Relaxed structures from a DFT study of the gas-phase insertion TiF4 + SiHCl → Ti(SiHClF)F3

They can include metastable forms and fragments. Learned potentials proposed many of the starting structures.

A free molecule (1 Cl, 4 F, 1 H, 1 Si and 1 Ti atoms, singlet), relaxed in ωB97X-D3(BJ):
8
pbc="F F F"
Ti -0.357 -1.301 0.141
F -1.595 -1.349 1.373
F -0.897 -1.645 -1.484
F 1.179 -1.988 0.618
F -1.027 2.032 -0.453
Si 0.241 1.172 0.011
H 0.782 1.8 1.239
Cl 1.673 1.278 -1.446

The reactants' complex (1 Cl, 4 F, 1 H, 1 Si and 1 Ti atoms, singlet), relaxed in ωB97X-D3(BJ):
8
pbc="F F F"
Ti -0.167 -0.214 0.903
F 1.08 0.013 2.087
F -1.572 -0.053 1.919
F -0.34 -1.858 0.379
F 1.333 -0.003 -0.529
Si 0.76 0.858 -1.965
H -0.147 -0.3 -2.354
Cl -0.947 1.557 -0.44
